Calculations on YThAs2 (space group R-3m) with r²SCAN yield an intrinsic resistivity at 300 K of 17.6 μΩ-cm. With r²SCAN+rVV10, we obtain for AgScS2 (space group P6_3mc, no. 186) a lowest optical phonon frequency at Γ of 27 cm^-1 and a wavenumber of the highest vibrational mode at the Brillouin zone center with TO–LO splitting of 374 cm^-1. With r²SCAN, we obtain for KNi3InS2 (space group R-3m, no. 166) a ΔHf of -0.57 eV/atom. Calculations on Cs2PbCl6 (space group P-3m1, no. 164) with r²SCAN+rVV10 yield a total magnetic moment per atom of 0.00 Bohr magnetons per atom. Calculations on Mg2SnS4 (space group Cmmm, no. 65) with r²SCAN with independent particles and r²SCAN's gap, where absorption reaches 1 per μm (remark: by direct transitions alone, 0.46 eV above the indirect gap) yield an absorption onset (α = 1 μm⁻¹) of 2.15 eV. With r²SCAN+rVV10, we obtain for K2AgAs (space group Cmcm) a calculated EP at the smallest direct gap of 0.31 eV and a calculated absorption onset relative to the band gap of 0.36 eV. Calculations on Na3LuF6 (space group R3, no. 146) with r²SCAN+rVV10 yield a volumetric mass density of 4.29 g/cc, a formation energy ΔEcp relative to the most competing phases of 54 meV atom⁻¹ and a cohesive energy of 4.87 eV/atom. With r²SCAN, we obtain for ZrBeP (space group P6_3/mmc, no. 194) a total magnetic moment per atom of 0.00 Bohr magnetons per atom. Calculations on Na3Sc(BO3)2 (space group P-3m1, no. 164) with r²SCAN yield a volumetric mass density of 2.73 g/cc, a formation energy ΔEcp relative to the most competing phases of 25 meV atom⁻¹ and a cohesive energy of 5.71 eV/atom. Calculations on LiSbSBr2 (space group Cmcm) with r²SCAN+rVV10 yield a volumetric mass density of 4.44 g/cc and a cohesive energy of 3.06 eV/atom. With r²SCAN+rVV10, we obtain for ZnBe2I4Br2 (space group P4_2/m, no. 84) an electron density-of-states effective mass of 1.24 mₑ, an electron effective mass in the lightest direction of 0.69 mₑ, an effective electron mass mn* in the direction of largest mass of 2.02 mₑ, a splitting between the lowest and next conduction bands at the conduction band minimum of 0.07 eV, a hole density-of-states effective mass of 6.88 mₑ and a mh* along the lightest direction of 1.62 mₑ. With r²SCAN+D4, we obtain for BiSI (space group P4/mmm) a volumetric mass density of 6.31 g/cc and a formation energy ΔEcp relative to the most competing phases of 211 meV atom⁻¹. Experimentally, BiSI (Pnma) has a density of 6.87 g/cm³ (298 K, X-ray). Calculations on Li3HSe (space group P6_3/mmc, no. 194) with r²SCAN+rVV10 yield a ΔHf of -0.99 eV/atom. Calculations on Nb2OsIrSn2 (space group R3m, no. 160) with LDA yield a total magnetic moment per atom of 0.00 Bohr magnetons per atom. Calculations on U2Ru3Ga (space group R-3m, no. 166) with r²SCAN, from the Fermi surface yield an average Drude plasma frequency of 3.17 eV. With r²SCAN+rVV10, we obtain for ordered ZrSe1.5S1.5 (space group Pm, no. 6) a static k value of 10.9.